{"compound": "Fe8Sn", "space_group": "I4/mmm, no. 139", "system": "(001) slab, 3.6 Å film", "method": "HSE06", "remark": "doubtful", "work function Φ [eV]": 4.48}
{"compound": "YRhPO", "space_group": "P4/nmm, no. 129", "system": "(100) slab, 7.8 Å film", "method": "LDA", "work function Φ [eV]": 4.31}
{"compound": "W3MoS3Se5", "space_group": "P3m1", "system": "neutral Se vacancy (site 5 of 5), 36-atom cell", "method": "HSE06@PBE", "calculated maximum bandgap in the neighbourhood of the Fermi energy [eV]": 0.838, "calculated highest occupied to lowest unoccupied eigenvalue gap [eV]": 0.838}
{"compound": "Y2PtSi3", "space_group": "P6/mmm, no. 191", "system": "zinc dopant on a silicon site (Zn_Si), 1 in 12", "method": "r²SCAN+SOC", "density of states within about 0.4 eV of the Fermi energy [states/eV per atom]": 0.350}
{"compound": "FrRb2Au3Bi2", "space_group": "R-3m, no. 166", "method": "r²SCAN50", "calculated maximum bandgap in the neighbourhood of the Fermi energy [eV]": 3.550, "calculated highest occupied to lowest unoccupied eigenvalue gap [eV]": 3.550}
{"compound": "In2GaTe2Se", "space_group": "Imm2, no. 44", "system": "(100) slab, 6.3 Å film", "method": "HSE06", "calculated band gap E_g [eV]": 0.00}
{"compound": "IrCoNiAl3", "space_group": "Amm2, no. 38", "method": "r²SCAN", "a-axis lattice constant [Å]": 2.923, "lattice constant b [Å]": 4.119, "length of lattice vector c [Å]": 12.33}
{"compound": "UWC2", "space_group": "Pnma, no. 62", "system": "(100) slab, 11.2 Å film", "method": "PBEsol+SOC", "work function Φ [eV]": 3.86}